formula; case; theory; remark; vertical ionization energy from occupied level 7 (counted from the HOMO, degenerate levels as one) [eV]; vertical ionization energy from occupied level 8 (counted from the HOMO, degenerate levels as one) [eV]; vertical ionization energy from occupied level 9 (counted from the HOMO, degenerate levels as one) [eV]; vertical ionization energy from occupied level 10 (counted from the HOMO, degenerate levels as one) [eV]; vertical ionization energy from occupied level 11 (counted from the HOMO, degenerate levels as one) [eV]; vertical ionization energy from occupied level 12 (counted from the HOMO, degenerate levels as one) [eV]
gaseous Zr(vinyl)Cl3; name: trichloro(vinyl)zirconium; G0W0@ωB97X-D3(BJ)//ωB97X-D3(BJ); not checked against measurements; 13.1; 15.1; 16.9; 19.8; 24.3; 24.7
gaseous YCp2(SiH3); name: bis(cyclopentadienyl)(silyl)yttrium; G0W0@ωB97X-D3(BJ)//ωB97X-D3(BJ); not checked against measurements; 13.7; 13.9; 16.0; 17.7; 18.2; 22.7
gaseous SiH2(SiMe3); name: dihydrido(trimethylsilyl)silicon; G0W0@ωB97X-D3(BJ)//ωB97X-D3(BJ); not checked against measurements; 14.0; 14.5; 15.4; 17.0; 17.5; 22.2
gaseous CH2FCHF; name: 1,2-difluoroethyl radical; G0W0@ωB97X-D3(BJ)//ωB97X-D3(BJ); not checked against measurements; 16.9; 17.3; 17.9; 18.0; 18.7; 19.0